| Formula | Symmetry | Functional | Remark | Result | observed |
|---|---|---|---|---|---|
| BP(110) on TiO2(101) (I4_1/amd) | - | r²SCAN+rVV10 | - | ideal work of separation 0.911 J m-2; shortest film–substrate distance 1.46 Å; interface dipole 0.291 eV | - |
| Pm-3m LuMg(100) on Pnma Sr3GeO(010), fit 3 | - | r²SCAN+rVV10 | - | shortest film–substrate distance 2.13 Å; interface dipole 1.24 eV | - |
| Sr(0001) contact to Sc4C3(110) | - | r²SCAN+rVV10 with HSE06 band edges | this method failed a lab check: a barrier's change between two metals on one substrate | φBn 0.600 eV; φBp 0.369 eV | - |
| 2D heterostructure BiOCl/PtSeS | - | r²SCAN+rVV10 | - | interlayer adhesion energy 12.5 meV/Å^2; vertical distance between the layers 3.31 Å; interface dipole -0.146 eV | - |
| AlxGa1−xSb (x = 0.3125)/GaSb heterojunction, pseudomorphic on GaSb(001) | - | HSE06+SOC | - | electron barrier from Al0.3125Ga0.6875Sb into GaSb -0.255 eV; hole barrier from Al0.3125Ga0.6875Sb into GaSb -0.139 eV; computed bandgap of Al0.3125Ga0.6875Sb 0.984 eV; computed bandgap of GaSb 0.589 eV | - |
| CaHfO3/KNbO3 heterojunction, pseudomorphic on KNbO3(001) | - | a dielectric-dependent hybrid+SOC | this method failed a lab check: barrier for electrons | electron barrier from CaHfO3 into KNbO3 -3.32 eV | - |
| rock-salt BaO | Fm-3m | r2SCAN meta-GGA | - | clamped-ion permittivity ε∞ computed with the r2SCAN functional 3.88 | electronic permittivity = 4 (298 K) |
| HgxMg1−xSe (x = 0.3125)/ZnxMg1−xSe (x = 0.4375) heterojunction, pseudomorphic on InP(110) | - | HSE06+SOC | - | electron barrier from Hg0.3125Mg0.6875Se into Zn0.4375Mg0.5625Se 0.628 eV; hole barrier from Hg0.3125Mg0.6875Se into Zn0.4375Mg0.5625Se 0.261 eV; computed bandgap of Hg0.3125Mg0.6875Se 1.90 eV; computed bandgap of Zn0.4375Mg0.5625Se 2.79 eV | - |
| V2GaC(0001) on AlInP2(100) [zincblende (110)] | - | r²SCAN+rVV10 | this method failed a lab check: work of separation | ideal work of separation 3.02 J m-2 | - |
| K2PdCl6(110)/SnO2(110) interface | - | r²SCAN+rVV10 with HSE06 band edges | - | hole barrier from K2PdCl6 into SnO2 0.972 eV; electron barrier from SnO2 into K2PdCl6 0.257 eV | - |
| Zn0.1875Cd0.8125S0.0625Se0.9375/AlAs1−xSbx (x = 0.5) heterojunction, pseudomorphic on InP(110) | - | HSE06+SOC | this method failed a lab check: barrier for electrons | electron barrier from Zn0.1875Cd0.8125S0.0625Se0.9375 into AlAs0.5Sb0.5 0.959 eV | - |
| Ru3La on an a-Al2O3 substrate | - | r2SCAN meta-GGA | a learned potential made the glass | Φm of the separated electrode 2.54 eV; rigid work of separation 2.05 J m-2 | - |
| AlGeTe3 | P-31m | HSE06 hybrid DFT | - | electron Fermi-surface complexity factor calculated with the HSE06 hybrid functional 1.2; HSE06 conduction-band effective mass in the light-mass direction 0.43 mₑ; HSE06 conduction-band effective mass in the heavy-mass direction 0.45 mₑ; minimum same-k energy spacing from the lowest conduction band to the next near the conduction band minimum in HSE06 0.09 eV; assured electron complexity factor (HSE06) 1; assured electron density-of-states effective mass (HSE06) 0.42 mₑ | - |
| PbSe(100) on BaSiF6(10-10) | - | r²SCAN+rVV10 | - | ideal work of separation 0.236 J m-2; shortest film–substrate distance 2.91 Å; interface dipole -0.0173 eV | - |
| HfSiO4(110)/monoclinic Ga2O3(100) interface | - | r²SCAN+rVV10 with HSE06 band edges | - | hole barrier from HfSiO4 into Ga2O3 -1.54 eV; electron barrier from Ga2O3 into HfSiO4 1.58 eV | the interface of HfSiO4 with Ga2O3: valence band offset = 0.02 eV (Ga2O3's edge is the higher, single crystal, HfSiO4 by ALD, XPS Kraut method), conduction band offset = 2.38 eV (HfSiO4's edge is the higher, ALD-deposited HfSiO4 film, from valence offset and gaps, XPS) |
| Fd-3m Mg2GeO4(110) on Amm2 KNbO3(010) | - | r²SCAN+rVV10 with HSE06 band edges | - | hole barrier from Mg2GeO4 into KNbO3 -0.127 eV; electron barrier from KNbO3 into Mg2GeO4 1.83 eV | - |
| Im-3m Ta(110) on Pnma ThS2(001) | - | r²SCAN+rVV10 | - | shortest film–substrate distance 2.47 Å; interface dipole 1.40 eV | - |
| Fd-3m Ag2MoO4(111) on P63/mmc MoSe2(0001) | - | r²SCAN+rVV10 | - | ideal work of separation 0.561 J m-2; shortest film–substrate distance 2.81 Å; interface dipole 1.43 eV | - |
| CuInS2(110) on tetragonal BaTiO3(110) | - | r²SCAN+rVV10 | - | ideal work of separation 1.21 J m-2; shortest film–substrate distance 2.25 Å; interface dipole 1.28 eV | - |
| monolayer α-In2Se3 (octahedral In down) on Zn(10-10) | - | r²SCAN+rVV10 with HSE06 band edges | this method failed a lab check: a barrier's change between two contacts, against spectra | φBn -0.543 eV; φBp 2.08 eV | - |
| Ir3Ca on an a-HfO2 substrate | - | r²SCAN with HSE06 band edges | a learned potential made the glass; doubtful | φBp 4.37 eV | - |
| Cu(110) on LaTaO4(001) | - | r²SCAN+rVV10 | this method failed a lab check: work of separation | ideal work of separation 1.00 J m-2 | - |
| PtGeSe(100) on tetragonal PbTiO3(210), coincidence cell 2 | - | r²SCAN+rVV10 | - | shortest film–substrate distance 1.82 Å; interface dipole 0.748 eV | - |
| 2D heterostructure YOBr/GeSe | - | r²SCAN+rVV10 with HSE06 band edges | this method failed a lab check: barrier for holes | hole barrier from GeSe into YOBr 3.08 eV | - |
| PrH2(110) on HgPo(110) | - | r²SCAN+rVV10 | - | ideal work of separation 1.80 J m-2; shortest film–substrate distance 2.81 Å; interfacial contact potential -2.69 eV | - |
| R-3m RbNdO2(10-14) on Pm-3m LaAlO3(110), fit 3 | - | r²SCAN+rVV10 | - | ideal work of separation 0.943 J m-2; shortest film–substrate distance 2.25 Å; interface dipole -1.64 eV | - |
| Li(110) on CuGaSe2(101) | - | r²SCAN+rVV10 | this method failed a lab check: work of separation | ideal work of separation 1.64 J m-2 | - |
| LaFeO3(100)/LaScO3(100) interface | - | r²SCAN+rVV10 with HSE06 band edges | - | hole barrier from LaFeO3 into LaScO3 0.756 eV; electron barrier from LaScO3 into LaFeO3 -1.42 eV | - |
| Cu(100) contact to hexagonal GaN(10-10), coincidence cell 2 | - | r²SCAN+rVV10 with HSE06 band edges | this method failed a lab check: a barrier's change between two metals on one substrate | φBn 1.39 eV; φBp 1.81 eV | Cu on GaN: Schottky barrier for electrons = 0.84 eV ((0001) face, XPS) |
| TiRu(110) on CaTiO3(001), coincidence cell 2 | - | r²SCAN+rVV10 | - | shortest film–substrate distance 1.92 Å; interface dipole 0.897 eV | - |
| Pt3Te4(0001) on Cu(100), coincidence cell 3 | - | r²SCAN+rVV10 | - | ideal work of separation 1.52 J m-2; shortest film–substrate distance 2.50 Å; interfacial contact potential 0.141 eV | - |
| K2Se(110)/Ga2AsP(112) [zincblende (110)] interface | - | r²SCAN+rVV10 with HSE06 band edges | - | hole barrier from K2Se into Ga2AsP -1.67 eV; electron barrier from Ga2AsP into K2Se -0.465 eV | - |